Calculated properties

[HSE06] monoclinic HfO2 (P21/c), Si_Hf-W_Hf complex, charge -2, spin 1, about C1 symmetry, nucleus: O with 3 Hf at 2.07 to 2.12 Å, 3.84 Å from the atom with the most spin (remark: may be spin-contaminated): PAW-sphere p spin population of the atom = -0.021 electrons
[HSE06] hexagonal GaN, Au_Ga, charge -1, spin 1/2, about C3v symmetry, nucleus: N with 3 Ga at 1.88 to 1.90 Å and 1 Au at 2.22 Å, 2.22 Å from the atom with the most spin, mean of 3 alike: PAW-sphere p spin population of the atom = 0.039 electrons